With MACE-MPA-0 (machine-learned potential), we obtain for orthorhombic PbHg$_2$SeTe$_2$ (space group No. 44) an enthalpy of formation of -0.22 eV/atom. With GGA-PBE, we obtain for In2GaPAs2 (space group P3m1) an enthalpy of formation of -0.23 eV/atom. With GGA-PBEsol, we obtain for monoclinic HfW$_2$TiSi$_4$ (space group No. 6) an enthalpy of formation of -0.42 eV/atom. Calculations on TaWMo2As4 (space group Pmm2) with PET-OMAD-S (machine-learned potential) yield an enthalpy of formation of -0.26 eV/atom.